DFT results

Cd2HgO3 (Imm2), (010) surface, 21.7 Å film / HISS+SOC / calculated smallest direct gap 1.166 eV
Sc6TeO12 (R-3), (11-20) surface, 9.2 Å slab / HSE06 / calculated smallest direct gap 4.659 eV